With r2SCAN+U, we obtain for GaAl2VO6 (R3) (at a temperature of 300 K) a median free path (heat carriers) of 49 nm, a median speed (heat carriers) of 4.8 km/s and a median lifetime (heat carriers) of 9.2 ps.